Computed values

Within DD-RSH-CAM, a Cr interstitial defect (Cr_i) in monoclinic tetraboron carbide (space group Cm) (remark: a lower state may be missing; a charge may not be stable; a further charge may be stable; this method missed its lab check) is found to have a highest stable charge of 3 e and a lowest stable charge of -3 e.
H2O2 oxidation of the Ge–Ge linkage of GeH(OH)2-GeH3 (a molecular model of germanium) in water (3 further explicit waters, etchant at 1 mol/L, multistep oxidation) was studied in ωB97M-V/C-PCM//B3LYP-D4 (remark: this method missed its lab check; a lower path may exist; ωB97M-V's barriers for Ge and SiGe are far above those from measured etch rates), where its Gibbs energy barrier at 25 °C (largest rise from the reactants or any minimum reached first) equals 130.5 kJ/mol and its log10 of the Eyring rate per bond in s⁻¹ (25 °C, 1 mol/L of etchant) equals -10.1.
the gas-phase dissociative ionization e⁻ + Hdmae → (CH3)2NCHCH2OH + H⁺ + 2 e⁻ (parent molecule: 2-dimethylaminoethanol) was studied in CCSD(T)//ωB97X-D3(BJ), where its thermochemical threshold energy at 0 K equals 17.52 eV.
Within RPBE//r²SCAN+rVV10, the etch step (*Ge)2GeF2 + HF(g) → (*Ge)GeF3 + *GeH (HF breaking the Ge-Ge back bond; once the site has reacted with 1 F2) on Si0.5Ge0.5(100) 2×1 with a single F bonded to each dimer atom (1.22 nm² cell) (remark: not checked against measurements; one random arrangement of the alloy) is found to have an adsorption energy before reaction (negative if bound) of -0.05 eV and a reaction energy (from the separated reactants to the product) of 0.34 eV.
A C atom (bonded to 3 H and O) of gaseous 1-methoxy-2-methyl-2-propanol (Hmmp) (isolated molecule) was studied in r²SCAN+rVV10, where its shortest bond length C-H equals 1.09 Å, its longest bond length C-H equals 1.10 Å and its bond length C-O equals 1.41 Å.
The vacancy-Mg pair (V_Al–Mg_Al) in sapphire (aluminum(III) oxide) (charge -1, spin 1/2, about C1 symmetry, nucleus: Al with 6 O at 1.82 to 1.99 Å, 1.92 Å from the atom with the most spin) was studied in HSE (remark: the ground state is unsure; the isotropic part lacks core polarization), where its isotropic ²⁷Al hyperfine coupling a equals -23.7 MHz and its axial ²⁷Al hyperfine coupling b (A∥ = a + 2b) equals 1.15 MHz.
An O atom (bonded to 1 In, 1 Ga and 2 Zn; 3.27 Å from the defect) at an O vacancy holding one H (charge -1; as H on metal; the missing O was bonded to 2 Ga and 2 Zn; nearest metals Zn at 2.0 Å, Ga at 2.0 Å, Zn at 2.0 Å, Ga at 2.4 Å and Zn at 3.3 Å) in glassy InGaZnO4 was studied in r²SCAN (remark: not checked against measurements; a learned potential made the glass; metals trap two of the electrons, and in HSE06 such forms are almost never as stable as charge +1; without the cell's charged background, about 0.2 eV higher per unit of positive charge; with the core hole its sign may differ), where its initial-state O 1s binding-energy shift (relative to its element's mean in the defect-free film) equals 0.33 eV and its initial-state O 1s binding-energy shift (relative to the same atom without the defect) equals -0.25 eV.
Si-Si bond cleavage in Si(OH)3-SiH3 (a cluster model of silicon) by NH2O⁻ in aqueous solution (3 further explicit waters, etchant at 1 mol/L, associative path) was studied in LC-ωPBE-D3(BJ)/SMD//B3LYP-D4 (remark: this method missed its lab check; the change with temperature is unreliable; B3LYP-D4 and ωB97M-V disagree, so the saddle may be misplaced), where its log10 of the Eyring rate per bond in s⁻¹ (80 °C, 1 mol/L of etchant) equals 4.6.
Within LAK ΔSCF on r²SCAN geometries, a Zn atom (neighbours O at 1.93, 2.03, 2.31 and 2.31 Å; H at 1.61 Å; nearest metal In at 3.16 Å; 1.61 Å from the defect) at an O vacancy holding one H (charge -1; as H on metal; the missing O was bonded to 3 In and 1 Zn; nearest metals In at 1.9 Å, In at 2.2 Å, In at 2.2 Å, In at 2.4 Å and Zn at 2.9 Å) in amorphous mixed oxide of indium, gallium and zinc in the atomic proportions 4:2:3 (remark: not checked against measurements; a learned potential made the glass; it may ionize in a larger cell; metals trap two of the electrons, and in HSE06 such forms are almost never as stable as charge +1; without the cell's charged background, about 0.2 eV higher per unit of positive charge) is found to have a core-level Zn 2p binding-energy shift (relative to its element's mean in the defect-free film) of -0.32 eV.
Ge on C's site in 4H-SiC (space group P63mc) (4H polytype, hexagonal (h) C site, neutral, 1e20 defects/cm³) was studied in HSE06 (partly with r²SCAN force constants) + T-matrix and Boltzmann transport (remark: the same calculation in r2SCAN missed its lab check), where its mean phonon-defect scattering rate (2 THz) equals 0.54 ns⁻¹, its mean phonon-defect scattering rate (3 THz) equals 4.2 ns⁻¹, its mean phonon-defect scattering rate (4 THz) equals 32 ns⁻¹, its mean phonon-defect scattering rate (6 THz) equals 240 ns⁻¹, its mean phonon-defect scattering rate (8 THz) equals 100 ns⁻¹ and its mean phonon-defect scattering rate (12 THz) equals 95 ns⁻¹.
the surface reaction AlH3(N(CH3)3)(ads) → AlH3(ads) + N(CH3)3(ads) on Al3Ti(110) with Al termination was studied in optB88-vdW//rev-vdW-DF2 (remark: the same calculation in rev-vdW-DF2 missed its lab check), where its activation barrier from the adsorbed reactant equals 0.54 eV and its energy of the transition state relative to the gas-phase reactant equals -0.84 eV.
(2,4-dimethylpentadienyl)(ethylcyclopentadienyl)ruthenium adsorbed on Ru(0001), with a quarter layer of O in hcp hollows (2×2) (coverage 0.99 per nm², intact) was studied in r²SCAN+rVV10, where its shortest bond from adsorbate C to surface Ru equals 2.31 Å, its largest change in Ru-C bond length on adsorption equals 0.164 Å, its largest change in C-H bond length on adsorption equals 0.031 Å and its largest change in C-C bond length on adsorption equals 0.015 Å.
Within r²SCAN+rVV10, the reaction Si-H* + aniline → Si-NHPh* + H2 on Si(100)-(2×1) surface with one OH and one H per dimer and all OH groups aligned on one side of the row (1.18 nm² cell) is found to have a H-H distance at the transition state (a bond that the reaction forms) of 1.66 Å, a N-Si distance at the transition state (a bond that the reaction forms) of 1.94 Å, a Si-H distance at the transition state (a bond that the reaction breaks) of 2.38 Å, a N-H distance at the transition state (a bond that the reaction breaks) of 1.04 Å and a lower bound on the transition state's imaginary frequency of 393 cm-1.
Within r²SCAN ΔSCF on r²SCAN+rVV10 geometries, a C atom (in C7H9Ru; bonded to 3 C and Ru) of the adsorbed product of the step O-H* + Ru(EtCp)(dmpd) → O-Ru(EtCp)* + Hdmpd (dmpd = 2,4-dimethylpentadienyl) on α-cristobalite SiO2(101) with 4.9 single silanols per nm² (coverage 0.61 per nm²) (remark: not checked against measurements; the product may have lower forms) is found to have a core-level C 1s binding-energy shift (relative to C bonded to 3 C and Ru in gaseous Ru(EtCp)(dmpd), 1.42, 1.43, 1.50 and 2.23 Å from its heavy neighbours) of 0.48 eV, an initial-state part of the C 1s shift (relative to C bonded to 3 C and Ru in gaseous Ru(EtCp)(dmpd), 1.42, 1.43, 1.50 and 2.23 Å from its heavy neighbours) of 0.76 eV and a final-state (screening) part of the C 1s shift (relative to C bonded to 3 C and Ru in gaseous Ru(EtCp)(dmpd), 1.42, 1.43, 1.50 and 2.23 Å from its heavy neighbours) of -0.28 eV.
Within LAK, hexagonal Ca2Ni12As7 (space group P-6) (r2SCAN structure) is found to have a mean Fermi velocity of 2.44 ×10⁵ m/s.
Within DD-r²SCAN, substitutional Sb on the N site (Sb_N) in α-gallium mononitride (net spin 1 μB at charge +3 and 2 μB at charge +2) (remark: the spin is unsure) is found to have a transition level above valence band (+3/+2) of 0.30 eV and a transition level below conduction band (+3/+2) of 3.39 eV.
the reaction Rh(CH2CHCHCH2)(Cp)* → Rh(cyclo[CCHCHCHCH])(CH2CHCHCH2)* + H* on Rh(211) was studied in rev-vdW-DF2, where its C-H distance in the transition state (breaking bond) equals 1.64 Å, its magnitude of the transition state's imaginary frequency (rigid slab) equals 800 cm-1, its net Bader charge on the adsorbate in the transition state equals -0.28 e and its zero-point correction to the forward barrier equals -0.12 eV.
gaseous IrOBr3 (name: tribromooxoiridium) was studied in ωB97X-D3(BJ), where its Hirshfeld charge on the Ir atom equals 0.42 e, its Hirshfeld charge on the O atom equals -0.19 e and its Hirshfeld charge on each Br atom equals -0.08 e.
An ordered monolayer of the amine C6H7N (R-NH2 → RNH2*, R = phenyl) on bare anatase TiO2(101) (3.45 molecules per nm², 2 per cell) was studied in rev-vdW-DF2 (remark: this kind of calculation missed its lab check), where its monolayer thickness (from the uncoated surface's top atom to the molecules', not counting H) equals 4.1 Å.
Within rev-vdW-DF2, CH3C(C)O(ads) on Ir(111) (remark: this method missed its lab check) is found to have a formation energy (against CH4(g), H2O(g) and H2(g)) of 2.83 eV.
Substitutional Co (Co_C) in cubic diamond (carbon) (charge +1) was studied in r²SCAN, where its displacement of Co from the lattice site equals 0.01 Å.
Within r²SCAN on r²SCAN+rVV10 geometries, reacted CF3COOH (split into C2F3O2 (on Si) and H (on N)) on amorphous Si3N4 with 4.3 NH2 and 4.3 NH per nm² (coverage 0.86 per nm²) (remark: one small patch, and a learned potential made the glass; the surface is metastable, as it has a lower form; other products may be lower) is found to have a shift of the vacuum level by the adsorbate (relative to the adsorbate-free surface) of 0.69 eV.
A hydroxyl's O at interstitial H (charge +1) in amorphous mixed oxide of indium, gallium and zinc in the atomic proportions 2:2:1 was studied in r²SCAN (remark: such values missed their lab check; a learned potential made the glass; some sites include a lasting rearrangement of the glass), where its size of the quadrupole coupling C_Q of ¹⁷O (mean over the 3 sites where it's bonded to 2 In and 1 Ga) equals 5.73 MHz, its size of the quadrupole coupling C_Q of ¹⁷O (mean over the 4 sites where it's bonded to 2 In and 1 Zn) equals 5.41 MHz, its size of the quadrupole coupling C_Q of ¹⁷O (mean over the 3 sites where it's bonded to 3 In) equals 4.26 MHz, its size of the quadrupole coupling C_Q of ¹⁷O (mean over the 5 sites where it's bonded to 1 In and 1 Ga) equals 5.55 MHz, its size of the quadrupole coupling C_Q of ¹⁷O (mean over the 4 sites where it's bonded to 1 In, 1 Ga and 1 Zn) equals 5.62 MHz and its size of the quadrupole coupling C_Q of ¹⁷O (mean over the 3 sites where it's bonded to 1 In and 1 Zn) equals 6.14 MHz.
Within r²SCAN+rVV10, a short-circuited thin-film capacitor of (001)-oriented P4mm PbTiO3 contacted by the SrO planes of two SrRuO3(001) electrodes (17 cation planes thick, ending in TiO2, cubic perovskite SrRuO3 strained to fit the film, abrupt single-domain model, at the interface that the polarization points toward) (remark: not checked against measurements) is found to have a distance from the film's outermost cations to the electrode's first plane of 1.93 Å, a buckling of the electrode's first plane of 0.20 Å, a Bader charge of the nearer half of the electrode of 0.33 e/nm², a mean Bader charge of the film's outermost O of -1.29 e and a greatest height of the film's O beyond its outermost cations of -0.13 Å.
interstitial H in amorphous Ga-Zn oxide (Ga:Zn = 1:1) (162-atom sample no. 3) was studied in HSE06 (relaxed in HSE06) + transition-state theory with r²SCAN prefactors (remark: a learned potential made the glass; the activation energy is too high, to judge by measurements; the highest saddle's energy is only estimated), where its activation energy of the defect's diffusivity (charge +1, 100 to 400 °C) equals 1.32 eV and its log10 of the diffusivity's Arrhenius prefactor in cm²/s (charge +1, 100 to 400 °C) equals -0.4.
the electron-induced dipolar dissociation of gaseous AlH(SiH3) into H⁻ and Al(SiH3)⁺ was studied in r²SCAN-D4//ωB97X-D3(BJ) (remark: not checked against measurements), where its thermochemical threshold energy at 0 K equals 8.97 eV.
Within GGA-PBEsol, a single Mo adatom on one pseudomorphic layer of Co grown on Cu(100) (remark: the same calculation in r2SCAN+rVV10 missed its lab check on metal adatoms; the adatom is metastable, as it's lower once it enters or rearranges the surface; the added element's arrangement is assumed) is found to have an adsorption energy from the free atom (negative if bound) of -6.040 eV.
A C atom (in C11H22HfN3; bonded to H and 2 C) of reacted HfCp(NMe2)3 (split into C11H22HfN3 (on Al and Ru) and H (on Ru)) on bare RuAl (110) substrate (coverage 1.00 per nm²) was studied in RPBE ΔSCF on r²SCAN+rVV10 geometries (remark: not checked against measurements; other products may be lower), where its core-level C 1s binding-energy shift (relative to C bonded to H, 2 C and Hf in gaseous HfCp(NMe2)3, after adding the adsorbate-free surface's work function) equals -1.46 eV.
the gas-phase reaction Zr(CH2SiMe3)Cl3 → ZrCl3 + CH2SiMe3 was studied in PBE0-D3(BJ) (remark: not checked against measurements), where its bond dissociation enthalpy at 298 K equals 305.0 kJ/mol and its reaction entropy at 298 K and 1 bar equals 192 J/(mol K).
an adatom of aluminum on the Al–Ru-terminated (112) facet of Ru2Al3 in the Os2Al3 structure (ideal cut, lowest-energy termination) was studied in r²SCAN (remark: this method missed its lab check on pure metals' adatoms; a lower path may exist; uses lower magnetic states in which it wasn't relaxed; this ideal face wouldn't be stable in equilibrium), where its migration barrier (across [-110]) equals 1.71 eV.
A Ni interstitial (Ni_i) in orthorhombic Ni5Al3 (space group Cmmm) (with the a axis shorter than b) was studied in RPBE + transition-state theory with r²SCAN vibrations (remark: the same calculation in r2SCAN missed its lab check on diffusion in compounds), where its log10 of the defect's own diffusion coefficient in cm²/s at 300 °C (along b) equals -5.6.
Within one-shot HSE06 on r²SCAN+rVV10 orbitals and geometries, a polar o-phase (Pca21) Hf0.5Zr0.5O2 (001) film with 6 layers of metal ions and vacuum on both sides (polar axis c, Hf and Zr in alternate planes, 1×2 cell, with 1 × (F⁻ added on the positive face and O replaced by F on the negative face) per 53 Å² cell) (remark: not checked against measurements; the k-mesh can miss a band edge) is found to have an ionisation energy (polarization's positive face) of 8.43 eV, an ionisation energy (polarization's negative face) of 8.52 eV, an electron affinity (polarization's positive face) of 3.69 eV, an electron affinity (polarization's negative face) of 3.78 eV and a calculated band gap (counting any surface states) of 4.74 eV.